1. MgRh₂In₂ (Imma, orthorhombic): r²SCAN formation energy per atom -0.53 eV/atom
2. CaIrZn11 (C2/m): r²SCAN 44 component of the elastic stiffness tensor in Voigt notation 69.4 GPa, 55 component of the elastic stiffness tensor in Voigt notation 42.2 GPa, 66 component of the elastic stiffness tensor in Voigt notation 25.3 GPa, 15 component of the elastic stiffness tensor in Voigt notation -0.9 GPa, 25 component of the elastic stiffness tensor in Voigt notation -1.2 GPa, 35 component of the elastic stiffness tensor in Voigt notation 8.5 GPa
3. MnAsO2At (P21/m): r²SCAN b-axis hole effective mass 0.28 m₀, c-axis hole effective mass 2.0 m₀, hole effective mass along a* 18 m₀
4. TaV₂AuN (P4/mmm, tetragonal): r²SCAN shortest V–N distance 2.02 Å, shortest Ta–N distance 2.10 Å, shortest Ta–Au distance 2.85 Å
5. Ti₁₆C₅N₃ (Cm, monoclinic): r²SCAN K_0 166 GPa
6. Y7SbS5 (Cmcm): r²SCAN yttrium 4d density of states at the Fermi energy per eV per yttrium atom 0.89, antimony 5s density of states at the Fermi energy per eV per antimony atom 0.011, antimony 5p density of states at the Fermi energy per eV per antimony atom 0.080, sulfur 3p density of states at the Fermi energy per eV per sulfur atom 0.075
7. LaTi₂Rh₂ (I4/mmm, tetragonal): r²SCAN N(E_F) 0.93 per eV per atom
8. GaSn₂ (C2/m, monoclinic): r²SCAN EFG tensor eigenvalue V_zz for Ga 4.75 ×10²¹ V/m², (V_xx − V_yy)/V_zz at the Ga site 0.24, magnitude of the Ga quadrupole coupling constant 19.6 MHz, Ga NQR frequency ν_NQR (highest line) 9.91 MHz, EFG tensor eigenvalue V_zz for Sn 5.55 ×10²¹ V/m², (V_xx − V_yy)/V_zz at the Sn site 0.54
9. Ba₃Co₄Ge₄ (I4̄3m, cubic): r²SCAN formation energy per atom -0.21 eV/atom
10. V6ZnGa2 (P-1): r²SCAN net magnetic moment μ 0.00 Bohr magnetons per atom
11. AgFeCl₅ (C2/c, monoclinic): HSE06 calculated band-gap energy 0.99 eV
12. CuMnPtS₄ (Imma, orthorhombic): r²SCAN bulk resistivity times mean free path along the axis where the product is largest 313 ×10⁻¹⁶ Ω m²